Simulation summary

PBEsol run on ordered Hg₀.₅Zn₀.₅Se (Cm), (010) surface, thickness t = 6.2 Å finished: ionization potential = 5.48 eV
GAM run on CuIn2AsTe2 (I-4m2), (100) surface, 4.4 Å film finished: ionization potential = 4.28 eV